DFT (r2SCAN) run on RuTaAs in F-43m, for T = 600 K finished: cutoff frequency for 50% of the phonon heat transport = 83 cm⁻¹, cutoff frequency for 90% of the phonon heat transport = 172 cm⁻¹